Calculated properties

Task: estimate the r2SCAN result for Cr2BaP2 (I4/mmm).
Answer: unscreened plasma energy of the conduction electrons 3.11 eV, lowest unscreened intraband plasma energy over electric-field directions 1.64 eV, solar-weighted absorptance of an optically thick sample 60 %, daylight transmission at 10 nm thickness 45 % and average interband contribution to Im(ε) in the 800–2500 nm range 16